Computed values

| Formula | Case | Theory | Remark | Result |
|---|---|---|---|---|
| two-step thermal ALD of MoSi₂ (Mo(N(CH₃)₂)4 pulse, then SiH₂I₂ pulse) on Si-terminated t-MoSi₂(112) | doses: 10 Pa for 2 s then 100 Pa for 10 s, with 5 s purges | a mean-field microkinetic model on r2SCAN+rVV10//rev-vdW-DF2 (worse than guessing on published processes) | this model missed its lab check; growth from the precursor alone may be false; the model has no sink for the precursor's carbon, so any that stays limits growth; unlimited, CVD-like growth from an endless supply of gas, off the film's composition, with solid MoC favoured | net GPC (Mo, 300 °C) 12 atoms/nm²; net GPC (Si, 300 °C) 0.00 atoms/nm² |
| thermal atomic layer deposition of Mo on Mo(321) from MoF₆ and NH₃, with MoF₆ dosed first | doses: 10 Pa for 2 s then 100 Pa for 10 s, with 5 s purges | a mean-field microkinetic model on r2SCAN+rVV10//rev-vdW-DF2 (worse than guessing on published processes) | this model missed its lab check; every site acts as a step edge in the model; saturation is unsure, as dense layers rebuild the surface; no growth of Mo; that may be false, as this functional puts deposition too far uphill | net GPC (Mo, 400 °C) -0.040 atoms/nm² |
| thermal ALD of Mo5Si3 on Si-terminated Mo5Si3(110) from Mo(N(CH3)2)4, then SiH3N(CH3)2 | doses: 10 Pa for 2 s then 100 Pa for 10 s, with 5 s purges | a mean-field microkinetic model on rev-vdW-DF2 (worse than guessing on published processes) | this model missed its lab check; growth from the precursor alone may be false; the model has no sink for the precursor's carbon, so any that stays limits growth; saturation is unsure, as dense layers rebuild the surface; no growth of Mo5Si3, with solid C favoured; that may be false, as this functional puts deposition too far uphill; the precursor alone deposits more if its residues can form a compound; not yet steady | net GPC (Mo, 300 °C) 0.037 atoms/nm²; net GPC (Si, 300 °C) 0.074 atoms/nm²; net GPC (Mo, 400 °C) 0.066 atoms/nm²; net GPC (Si, 400 °C) 0.13 atoms/nm² |